[r2SCAN meta-GGA] Ni3C in R-3c: rms electron speed at EF = 0.27 ×10⁶ m/s, ħω_ln = 20 meV, coupling-weighted RMS phonon energy = 31 meV, λ⟨ω²⟩ = 340 meV², energy below which phonons contribute 50% of the EPC constant λ = 18 meV, ħω_max = 87 meV
[r2SCAN meta-GGA] Nd1 Ni1 P1 in #194: rms electron speed at EF = 0.32 ×10⁶ m/s, ħω_ln = 17 meV, coupling-weighted RMS phonon energy = 21 meV, λ⟨ω²⟩ = 190 meV², energy below which phonons contribute 50% of the EPC constant λ = 16 meV, ħω_max = 43 meV
[r2SCAN meta-GGA] As3 Sn4 in #166: rms electron speed at EF = 0.91 ×10⁶ m/s, ħω_ln = 11 meV, coupling-weighted RMS phonon energy = 14 meV, λ⟨ω²⟩ = 89 meV², energy below which phonons contribute 50% of the EPC constant λ = 12 meV, ħω_max = 21 meV
[PBEsol with spin–orbit coupling] Au1 Ge4 Ni2 in #166: rms electron speed at EF = 0.75 ×10⁶ m/s, ħω_ln = 12 meV, coupling-weighted RMS phonon energy = 16 meV, λ⟨ω²⟩ = 100 meV², energy below which phonons contribute 50% of the EPC constant λ = 13 meV, ħω_max = 33 meV
[r2SCAN meta-GGA] Cu5 Zr1 in #216: rms electron speed at EF = 0.39 ×10⁶ m/s, ħω_ln = 16 meV, coupling-weighted RMS phonon energy = 18 meV, λ⟨ω²⟩ = 150 meV², energy below which phonons contribute 50% of the EPC constant λ = 16 meV, ħω_max = 44 meV
[r2SCAN meta-GGA] Al1 O1 Sc3 in #221: rms electron speed at EF = 0.37 ×10⁶ m/s, ħω_ln = 25 meV, coupling-weighted RMS phonon energy = 30 meV, λ⟨ω²⟩ = 370 meV², energy below which phonons contribute 50% of the EPC constant λ = 26 meV, ħω_max = 61 meV
[r2SCAN meta-GGA] Hf3Ge2 in P4/mbm: rms electron speed at EF = 0.36 ×10⁶ m/s, ħω_ln = 14 meV, coupling-weighted RMS phonon energy = 17 meV, λ⟨ω²⟩ = 140 meV², energy below which phonons contribute 50% of the EPC constant λ = 14 meV, ħω_max = 30 meV
[r2SCAN meta-GGA] In1 Pt1 Tm1 in #189: rms electron speed at EF = 0.44 ×10⁶ m/s, ħω_ln = 9.9 meV, coupling-weighted RMS phonon energy = 12 meV, λ⟨ω²⟩ = 71 meV², energy below which phonons contribute 50% of the EPC constant λ = 11 meV, ħω_max = 23 meV